Simulation summary

Hg<sub>2</sub>Zn<sub>3</sub>O<sub>5</sub> in C2 by r2SCAN+rVV10 -> magnetization M 0.00 μB per atom
Se<sub>4</sub>O<sub>4</sub> in I4 by r2SCAN+rVV10 -> cell volume per atom 21.4 Å³ per atom
Hg<sub>2</sub>GeBi<sub>4</sub> in P3m1 by r2SCAN+rVV10 -> heat of formation 0.04 eV per atom
CsCoFeO<sub>4</sub> in Cm by HSE06 hybrid DFT -> calculated E<sub>g</sub> 2.90 eV
Fe<sub>2</sub>Pt<sub>3</sub>Si in C2/m by r2SCAN meta-GGA -> mass per unit volume 14.30 g/cm³, ΔE vs. competing phases 164 meV/atom, cohesive energy per atom 5.52 eV per atom, N(E<sub>F</sub>) 0.46 per eV per atom
SrCd<sub>2</sub>Sb<sub>2</sub> in P-3m1 by HSE06 hybrid DFT -> calculated E<sub>g</sub> 0.64 eV
FeCoB in Fmmm, (301) surface by DFT (PBEsol) -> surface energy σ 3.07 J/m²
Ni3Mn2GeO8 in R3m by r2SCAN+U -> magnetization M 0.14 μB per atom
Sr<sub>2</sub>InF<sub>7</sub> in P2<sub>1</sub>/c by r2SCAN meta-GGA -> magnetization M 0.00 μB per atom
CuCoInO<sub>4</sub> in P2<sub>1</sub>/c by r2SCAN+U -> heat of formation -1.30 eV per atom
CsMn2TeF3 in I-4m2 by a test of r2SCAN's magnetic order (no splitting calculated) (remark: not an altermagnet) -> mean altermagnetic spin-splitting energy calculated with the HSE06 hybrid functional 0.000 eV
Ti4Fe4Rh3Sn4 in P-43m by r2SCAN meta-GGA -> shear modulus 66 GPa, elastic modulus 173 GPa